DFT results

Q: What does PBEsol on HSE06 bands with spin–orbit coupling give for electrons in scheelite SrWO4 in I41/a (remark: The conductivity mass isn't shown to be converged with the carriers' mesh of wavevectors; Along at least one direction, the mobility isn't converged; The power factor isn't converged with the carriers' mesh of wavevectors; At their thermal speed the carriers would travel less than 0.5 nm between collisions, so transport in bands, which the calculation assumes, doesn't hold)?
A: The carrier drift mobility (300 K) is 2.4 cm2/V·s, the μ_w (300 K) is 17 cm2/V·s, the diffusivity D (T = 300 K) is 0.062 cm²/s, the carrier momentum relaxation time τ_m at T = 300 K is 4.6 fs, the m*_cond(300 K) is 3.4 m_e and the all-valley density-of-states mass m_DOS at 300 K is 3.7 m_e.

Q: What does PBEsol on HSE06 bands with spin–orbit coupling give for p-type conduction in B1 calcium oxide?
A: The carrier drift mobility (300 K) is 17 cm2/V·s, the μ_w (300 K) is 67 cm2/V·s, the diffusivity D (T = 300 K) is 0.44 cm²/s, the carrier momentum relaxation time τ_m at T = 300 K is 15 fs, the acoustic phonon contribution to resistivity (to the nearest 5%) is 5 and the m*_cond(300 K) is 1.6 m_e.

Task: estimate the PBEsol on HSE06 bands result for electrons in the conduction band of orthorhombic aluminum tetraoxycarbide in #36.
Answer: carrier drift mobility (300 K) 230 cm2/V·s, μ_w (300 K) 57 cm2/V·s, diffusivity D (T = 300 K) 5.9 cm²/s, carrier momentum relaxation time τ_m at T = 300 K 53 fs, acoustic phonon contribution to resistivity (to the nearest 5%) 10 and m*_cond(300 K) 0.40 m_e

Task: estimate the PBEsol on HSE06 bands with spin–orbit coupling result for p-type conduction in trigonal InSiTe3 in #162.
Answer: carrier drift mobility (300 K) 230 cm2/V·s, μ_w (300 K) 51 cm2/V·s, diffusivity D (T = 300 K) 5.9 cm²/s, carrier momentum relaxation time τ_m at T = 300 K 40 fs, acoustic phonon contribution to resistivity (to the nearest 5%) 5 and m*_cond(300 K) 0.31 m_e

Q: What does PBEsol on HSE06 bands give for electrons in the conduction band of lonsdaleite silicon (remark: The power factor isn't converged with the carriers' mesh of wavevectors)?
A: The carrier drift mobility (300 K) is 670 cm2/V·s, the μ_w (300 K) is 700 cm2/V·s, the diffusivity D (T = 300 K) is 17 cm²/s, the carrier momentum relaxation time τ_m at T = 300 K is 110 fs, the acoustic phonon contribution to resistivity (to the nearest 5%) is 50 and the m*_cond(300 K) is 0.28 m_e.

Q: What does PBEsol on HSE06 bands with spin–orbit coupling give for p-type conduction in ilmenite magnesium titanate (remark: At their thermal speed the carriers would travel less than 0.5 nm between collisions, so transport in bands, which the calculation assumes, doesn't hold)?
A: The carrier drift mobility (300 K) is 2.9 cm2/V·s, the μ_w (300 K) is 120 cm2/V·s, the diffusivity D (T = 300 K) is 0.075 cm²/s, the carrier momentum relaxation time τ_m at T = 300 K is 6.4 fs, the acoustic phonon contribution to resistivity (to the nearest 5%) is 15 and the m*_cond(300 K) is 3.9 m_e.

Q: What does PBEsol on HSE06 bands with spin–orbit coupling give for p-type conduction in 2H-tin disulfide?
A: The carrier drift mobility (300 K) is 6.4 cm2/V·s, the μ_w (300 K) is 110 cm2/V·s, the diffusivity D (T = 300 K) is 0.17 cm²/s, the carrier momentum relaxation time τ_m at T = 300 K is 5.6 fs, the acoustic phonon contribution to resistivity (to the nearest 5%) is 35 and the m*_cond(300 K) is 1.5 m_e.

Task: estimate the PBEsol on HSE06 bands result for electrons in the conduction band of beta-gallium(II) sulfide (remark: Along at least one direction, the mobility isn't converged; The power factor isn't converged with the carriers' mesh of wavevectors).
Answer: carrier drift mobility (300 K) 98 cm2/V·s, μ_w (300 K) 190 cm2/V·s, diffusivity D (T = 300 K) 2.5 cm²/s, carrier momentum relaxation time τ_m at T = 300 K 29 fs, m*_cond(300 K) 0.52 m_e and all-valley density-of-states mass m_DOS at 300 K 1.5 m_e

Task: estimate the PBEsol on HSE06 bands with spin–orbit coupling result for p-type conduction in wurtzite zinc telluride in #186.
Answer: carrier drift mobility in the a direction at 300 K 210 cm2/V·s and μ_drift (∥ c, 300 K) 93 cm2/V·s

Task: estimate the PBEsol on HSE06 bands result for electrons in SnGe3O8 in Immm.
Answer: carrier drift mobility (300 K) 330 cm2/V·s, μ_w (300 K) 43 cm2/V·s, diffusivity D (T = 300 K) 8.5 cm²/s, carrier momentum relaxation time τ_m at T = 300 K 49 fs, acoustic phonon contribution to resistivity (to the nearest 5%) 5 and m*_cond(300 K) 0.26 m_e

Q: What does PBEsol on HSE06 bands with spin–orbit coupling give for p-type conduction in wurtzite zinc selenide?
A: The carrier drift mobility in the a direction at 300 K is 78 cm2/V·s and the μ_drift (∥ c, 300 K) is 42 cm2/V·s.

Task: estimate the PBEsol on HSE06 bands result for electrons in BeO in P42/mnm.
Answer: carrier drift mobility (300 K) 440 cm2/V·s, μ_w (300 K) 200 cm2/V·s, diffusivity D (T = 300 K) 11 cm²/s, carrier momentum relaxation time τ_m at T = 300 K 150 fs, acoustic phonon contribution to resistivity (to the nearest 5%) 30 and m*_cond(300 K) 0.59 m_e

Q: What does PBEsol on HSE06 bands give for electrons in the conduction band of orthorhombic yttrium fluoride in #62 (remark: Along at least one direction, the mobility isn't converged; At their thermal speed the carriers would travel less than 0.5 nm between collisions, so transport in bands, which the calculation assumes, doesn't hold)?
A: The carrier drift mobility (300 K) is 1.4 cm2/V·s, the μ_w (300 K) is 27 cm2/V·s, the diffusivity D (T = 300 K) is 0.036 cm²/s, the carrier momentum relaxation time τ_m at T = 300 K is 2.4 fs, the m*_cond(300 K) is 3.0 m_e and the all-valley density-of-states mass m_DOS at 300 K is 7.2 m_e.

Task: estimate the PBEsol on HSE06 bands with spin–orbit coupling result for holes in 2H-WTe2 in P63/mmc.
Answer: carrier drift mobility (300 K) 670 cm2/V·s, μ_w (300 K) 530 cm2/V·s, diffusivity D (T = 300 K) 17 cm²/s, carrier momentum relaxation time τ_m at T = 300 K 170 fs, acoustic phonon contribution to resistivity (to the nearest 5%) 15 and m*_cond(300 K) 0.45 m_e

Q: What does PBEsol on HSE06 bands give for p-type conduction in monoclinic Al7BN8 in #8?
A: The carrier drift mobility (300 K) is 56 cm2/V·s, the μ_w (300 K) is 140 cm2/V·s, the diffusivity D (T = 300 K) is 1.4 cm²/s, the carrier momentum relaxation time τ_m at T = 300 K is 38 fs, the acoustic phonon contribution to resistivity (to the nearest 5%) is 25 and the m*_cond(300 K) is 1.2 m_e.

Q: What does PBEsol on HSE06 bands with spin–orbit coupling give for p-type conduction in tetragonal germanium disulfide in #122 (remark: The power factor isn't converged with the carriers' mesh of wavevectors)?
A: The carrier drift mobility (300 K) is 31 cm2/V·s, the μ_w (300 K) is 29 cm2/V·s, the diffusivity D (T = 300 K) is 0.80 cm²/s, the carrier momentum relaxation time τ_m at T = 300 K is 18 fs, the acoustic phonon contribution to resistivity (to the nearest 5%) is 5 and the m*_cond(300 K) is 1.0 m_e.

Task: estimate the PBEsol on HSE06 bands result for p-type conduction in delafossite copper indium oxide (remark: The power factor isn't converged with the carriers' mesh of wavevectors).
Answer: carrier drift mobility in the a direction at 300 K 14 cm2/V·s and μ_drift (∥ c, 300 K) 2.4 cm2/V·s

Task: estimate the PBEsol on HSE06 bands result for electrons in the conduction band of orthorhombic ordered In0.5Al0.5N in #26.
Answer: carrier drift mobility in the a direction at 300 K 880 cm2/V·s, carrier drift mobility in the b direction at 300 K 860 cm2/V·s and μ_drift (∥ c, 300 K) 660 cm2/V·s

Q: What does PBEsol on HSE06 bands with spin–orbit coupling give for electrons in the conduction band of β-gallium telluride?
A: The carrier drift mobility in the a direction at 300 K is 290 cm2/V·s and the μ_drift (∥ c, 300 K) is 300 cm2/V·s.

Task: estimate the PBEsol on HSE06 bands result for electrons in the conduction band of zinc aluminate spinel.
Answer: carrier drift mobility (300 K) 280 cm2/V·s, μ_w (300 K) 64 cm2/V·s, diffusivity D (T = 300 K) 7.2 cm²/s, carrier momentum relaxation time τ_m at T = 300 K 61 fs, acoustic phonon contribution to resistivity (to the nearest 5%) 0.00 and m*_cond(300 K) 0.38 m_e

Task: estimate the PBEsol on HSE06 bands result for electrons in the conduction band of monoclinic boron carbide in #8 (remark: Along at least one direction, the mobility isn't converged; The power factor isn't converged with the carriers' mesh of wavevectors).
Answer: carrier drift mobility (300 K) 300 cm2/V·s, μ_w (300 K) 600 cm2/V·s, diffusivity D (T = 300 K) 7.8 cm²/s, carrier momentum relaxation time τ_m at T = 300 K 110 fs, m*_cond(300 K) 0.67 m_e and all-valley density-of-states mass m_DOS at 300 K 1.6 m_e

Task: estimate the PBEsol on HSE06 bands with spin–orbit coupling result for electrons in 2H-MoS2 in P63/mmc (remark: The mobility isn't shown to be converged with the carriers' mesh of wavevectors).
Answer: carrier drift mobility (300 K) 140 cm2/V·s, μ_w (300 K) 720 cm2/V·s, diffusivity D (T = 300 K) 3.6 cm²/s, carrier momentum relaxation time τ_m at T = 300 K 52 fs, m*_cond(300 K) 0.65 m_e and all-valley density-of-states mass m_DOS at 300 K 3.0 m_e

Q: What does PBEsol on HSE06 bands give for electrons in the conduction band of alpha-silver aluminate?
A: The carrier drift mobility in the a direction at 300 K is 82 cm2/V·s and the μ_drift (∥ c, 300 K) is 240 cm2/V·s.

Task: estimate the PBEsol on HSE06 bands with spin–orbit coupling result for holes in CuBS2 in I-42d (remark: The power factor isn't converged with the carriers' mesh of wavevectors).
Answer: carrier drift mobility in the a direction at 300 K 330 cm2/V·s and μ_drift (∥ c, 300 K) 450 cm2/V·s